Calculated properties

When La3Pt4Al2 (space group #12) is calculated with DFT (r2SCAN), the mean Bader basin volume V_Bader of La is 21.1 Å³, the mean Bader basin volume V_Bader of Pt is 30.1 Å³ and the mean Bader basin volume V_Bader of Al is 8.5 Å³.

When Ca5Mg4In (space group P4/mmm) is calculated with DFT (r2SCAN), the electric field gradient V_zz at In is -4.52 ×10²¹ V/m², the EFG asymmetry parameter η at the In site is 0.00, the In NQCC (absolute value) is 84.3 MHz and the highest NQR transition frequency for In is 14.1 MHz.